Calculated properties

At the PBEsol level, a copper-vacancy complex in bcc elemental tantalum (in the lowest form on its migration path) (remark: this method missed its lab check) shows a minimum principal component of the elastic dipole tensor (positive = expansive) of -18.0 eV, an intermediate eigenvalue of the elastic dipole tensor (positive for lattice expansion) of -18.0 eV and a largest eigenvalue of the defect force-dipole tensor (positive when the defect expands the lattice) of -16.9 eV.
At the PBE0-D3(BJ)//ωB97X-D3(BJ) level, the gas-phase dissociative electron attachment e⁻ + AlMe2(NSi2H6) → AlMe(NSi2H6) + CH3⁻ (remark: not checked against measurements) shows a reaction threshold energy from thermochemistry at 0 K of 3.50 eV.
At the r²SCAN+rVV10//rev-vdW-DF2 level, solid Hf(C6H7N2)2(NMe2)2 (C6H7N2 has SMILES CN=c1cccc[n-]1) (molecular crystal, space group Fdd2, 2 formula units per primitive cell, hypothetical packing copied from the Ti analogue) (remark: the same calculation in rev-vdW-DF2 missed its lab check on differences between like compounds) shows a magnitude of the static lattice energy (vibrations neglected) of 137.3 kJ mol⁻¹ and a sublimation enthalpy at 298 K from the static energy with a −2RT correction of 132.4 kJ mol⁻¹.
At the ωB97M-V//r²SCAN+rVV10 level, the reaction In* + 3 F* + 2 Hacac(g) → In vacancy + InF(acac)2(g) + 2 HF(g) at a top In atom (originally bonded to 3 O and 3 F) on fluorinated (111) surface of cubic bixbyite In2O3, 3.4 F atoms/nm² (1.78 nm² cell) (remark: r2SCAN+rVV10 missed its lab check on which materials etch) shows an overall reaction energy per atom removed of 5.26 eV.